DFT results

With r2SCAN+rVV10, we obtain for Rb2NaGaI4 [P2/m, No. 10] a nearest-neighbour bond length d(Na–I) of 3.27 Å, a nearest-neighbour bond length d(Ga–I) of 3.32 Å and a nearest-neighbour bond length d(Rb–I) of 3.58 Å.